Computed values

At the rev-vdW-DF2 level, orthorhombic CuGaO2 (Cmc21) shows a longest distance from O to its first shell of neighbours of 2.169 Å. According to PBE, monoclinic MgZn5O6 (Cm) (under biaxial strain of +0.8% in the (001) plane) has a longest distance from O to its first shell of neighbours of 2.023 Å and a strain normal to the (001) plane of -0.893 %.